Calculated properties

- LuPo (space group P63/mmc): LDA+SOC density of states within about 0.2 eV of the Fermi level 0.731 states/eV per atom
- Sn2Mn2Y (space group I4/mmm): DFT-PBEsol (remark: not the ground state) density of states within about 0.2 eV of the Fermi level 0.678 states/eV per atom, spin polarisation near the Fermi level -22.47 %, largest spin moment on one atom 2.455 μB, magnetocrystalline anisotropy (positive for an easy axis) 0.256 meV/atom, magnetocrystalline anisotropy per volume (positive for an easy axis) 2.078 MJ/m³, orbital moment of the most magnetic element 0.017 μB
- Al2Hf6C (space group Fm-3m): DFT-r2SCAN density of states within about 0.2 eV of the Fermi level 1.233 states/eV per atom
- PbNi4Ca4 (space group C2/m): DFT-HSE06 density of states within about 0.2 eV of the Fermi level 0.408 states/eV per atom
- Ni6Sc2B (space group Fm-3m), [110] axis strained uniaxially by +2.4%: DFT (LDA) density of states within about 0.2 eV of the Fermi level 0.605 states/eV per atom
- Ru2La2MgLiSi4 (space group C222): DFT-HSE06 density of states within about 0.2 eV of the Fermi level 0.534 states/eV per atom
- Cd2SnS2Te (space group I4/mmm), on the lattice of Pb2SnS2Te: DFT (LDA) density of states within about 0.2 eV of the Fermi level 0.149 states/eV per atom
- SnPt6W (space group P4/mmm): DFT-HSE06 density of states within about 0.2 eV of the Fermi level 0.613 states/eV per atom
- Pt2Mo (space group Immm), under 4 GPa pressure: DFT-PBEsol density of states within about 0.2 eV of the Fermi level 0.591 states/eV per atom, mean Fermi velocity 5.495 10⁵ m/s
- beta-Nb2C, [11-20] axis strained uniaxially by -3%: MS-B86bl density of states within about 0.2 eV of the Fermi level 0.427 states/eV per atom
- Cd2Ta5C3 (space group R-3m): DFT-PBEsol density of states within about 0.2 eV of the Fermi level 0.409 states/eV per atom
- Pt2Se3 (space group Cmcm): r²SCAN+rVV10 density of states within about 0.2 eV of the Fermi level 0.255 states/eV per atom
- Ir2SrO6 (space group P-31m), +2.25% uniaxial deformation along [0001], cell otherwise fixed: DFT-HSE06 density of states within about 0.2 eV of the Fermi level 0.105 states/eV per atom, spin polarisation near the Fermi level -100 %, largest spin moment on one atom 1.100 μB
- TiTa4Re5 (space group P4/mmm), on the lattice of TiTa4Mn5: r²SCAN-L density of states within about 0.2 eV of the Fermi level 0.448 states/eV per atom
- Pt2SnS2Se4 (space group P3m1), [1-100] axis strained uniaxially by -2.4%: rev-vdW-DF2 density of states within about 0.2 eV of the Fermi level 0.134 states/eV per atom, energy relative to the unstrained cell 4.119 meV/atom, uniaxial stress, positive in tension -2.516 GPa
- SnTiBa2S6 (space group P4mm), (001) plane strained biaxially by -0.8%: DFT-PBEsol density of states within about 0.2 eV of the Fermi level 0.247 states/eV per atom
- CuMgAs (space group I41md): DFT-r2SCAN density of states within about 0.2 eV of the Fermi level 0.263 states/eV per atom
- AgAu (space group I41/amd), initially I41/amd: BEEF-vdW density of states within about 0.2 eV of the Fermi level 0.267 states/eV per atom, mean Fermi velocity 12.03 10⁵ m/s, shear modulus (Hill average) 24.63 GPa, Young's modulus (Hill average) 68.02 GPa, elastic constant C11 114.5 GPa, elastic constant C12 82.49 GPa
- Sr2AgBi (space group P4/mmm), started as P4/mmm (form 1): DFT-PBEsol density of states within about 0.2 eV of the Fermi level 0.479 states/eV per atom, mean Fermi velocity 7.110 10⁵ m/s
- CeIrAl4Ga2 (space group P4/mmm), +4.5% shear strain between [110] and [001]: r²SCAN+SOC density of states within about 0.2 eV of the Fermi level 0.841 states/eV per atom
- AlFe3V2 (space group P4/mmm): DFT (LDA) density of states within about 0.2 eV of the Fermi level 0.965 states/eV per atom, spin polarisation near the Fermi level 42.20 %, largest spin moment on one atom 0.622 μB
- Pt5Mo3 (space group P4/mmm): BEEF-vdW density of states within about 0.2 eV of the Fermi level 0.807 states/eV per atom
- W2TiSe4Te2 (space group P3m1): DFT-HSE06 density of states within about 0.2 eV of the Fermi level 0.194 states/eV per atom
- Sc5Co (space group C2/m), -0.5% biaxial strain in the (001) plane: DFT-PBEsol density of states within about 0.2 eV of the Fermi level 1.315 states/eV per atom, energy relative to the unstrained cell 0.531 meV/atom, mean in-plane stress, positive in tension -0.684 GPa
- Au4Pt2Ca (space group I4/mmm), +2.4% uniaxial deformation along [110], cell otherwise fixed: DFT-PBEsol density of states within about 0.2 eV of the Fermi level 0.415 states/eV per atom, energy relative to the unstrained cell 7.383 meV/atom, uniaxial stress, positive in tension 5.128 GPa
- CrMnAl2 (space group P4/mmm): DFT (LDA) density of states within about 0.2 eV of the Fermi level 0.970 states/eV per atom, mean Fermi velocity 2.715 10⁵ m/s, spin polarisation near the Fermi level 7.99 %, largest spin moment on one atom 2.045 μB
- Ti7Ir (space group Fm-3m): DFT-r2SCAN (remark: doubtful: the average over energy may be far from the value at the Fermi level itself, and can even change the other way) density of states within about 0.2 eV of the Fermi level 1.767 states/eV per atom
- CaAgO2 (space group P4/mmm): r²SCAN-L density of states within about 0.2 eV of the Fermi level 0.350 states/eV per atom, mean Fermi velocity 5.315 10⁵ m/s
- Ru2FeCrTa2 (space group C2/m), [100] axis strained uniaxially by +1.5%: MS-B86bl (remark: doubtful) density of states within about 0.2 eV of the Fermi level 1.016 states/eV per atom, spin polarisation near the Fermi level -12.91 %, largest spin moment on one atom 2.151 μB
- FeV2 (space group P-3m1): DFT-HSE06 density of states within about 0.2 eV of the Fermi level 0.229 states/eV per atom
- Co7Ti3 (space group C2/m): vdW-DF-cx density of states within about 0.2 eV of the Fermi level 1.137 states/eV per atom
- MnB4 (space group Pnnm), (100) plane strained biaxially by +2%: DFT-PBEsol density of states within about 0.2 eV of the Fermi level 0.172 states/eV per atom, spin polarisation near the Fermi level -21.94 %, largest spin moment on one atom 0.586 μB, energy relative to the unstrained cell 11.97 meV/atom, mean in-plane stress, positive in tension 14.31 GPa